Computed values

crystal & symmetry & theory & calculated energy gap [eV] \\
\hline
tetragonal K₅Te₃ & I4/m & HSE06 & 0.85 \\
KInCl4 & I41/a & an optimally tuned hybrid with spin-orbit coupling & 7.18 \\
CuZnS2 & P-3m1 & HSE06 & 0.00 \\
monoclinic CaHgCl₄ & Pc & r²SCAN+rVV10 & 2.53 \\